DFT results

1. Mg2Zn2Sn3GeO12 (space group R3): rigid-ion Morse (force field) shear modulus (Hill average) 67.64 GPa, Young's modulus (Hill average) 177.6 GPa, elastic constant C11 305.8 GPa, elastic constant C12 124.7 GPa, elastic constant C13 83.27 GPa, elastic constant C33 244.6 GPa
2. Ga4SbAs3 (space group P-43m): GGA-PBEsol shear modulus (Hill average) 37.70 GPa, Young's modulus (Hill average) 94.34 GPa, elastic constant C11 99.30 GPa, elastic constant C12 45.16 GPa, elastic constant C44 47.06 GPa, Poisson's ratio (Hill average) 0.251